The reaction O-H* + AlMe3 → O-AlMe2* + CH4 (first ligand exchange) on GaN(0001) with 0.75 ML OH and 0.25 ML H2O on the uppermost Ga atoms (ML per top Ga) (surface supercell of 1.05 nm²) was studied in ωB97M-V//r2SCAN+rVV10 (remark: r2SCAN+rVV10 missed its lab check on barriers; other bonds change too; the polar slab has an unscreened field), where its barrier height referenced to the adsorbed state equals 0.45 eV.
A surface N atom (bonded to 2 Si, and to C of the adsorbate; 0.3 Å below the adsorbate-free surface's top heavy atom) beside reacted CHF3 (split into CHF (on N) and 2 × F (on Si)) on bare β-Si3N4(0001) (coverage 0.67 per nm²) was studied in r2SCAN on r2SCAN+rVV10 geometries (remark: the surface is metastable, as it has a lower form; other products may be lower), where its net Bader charge of the nitrogen atom in the ground state equals -1.76 e.